## neutral complex [Ta(H2NSO3)(OH)4(H2O)] in water, octahedral, singlet, ligand bound by 1 sulfuryl O; ligand, in any protonation state: sulfamate
B3LYP-D4/C-PCM with 12 explicit outer waters results
mean bond length from Ta to the ligand's sulfuryl O: 2.267 Å
average tantalum–hydroxide bond distance: 1.931 Å
mean bond length ⟨Ta–O_w⟩: 2.155 Å
number of solute–outer water hydrogen bonds with the solute as donor: 6
total number of HBs accepted from the outer solvating waters: 5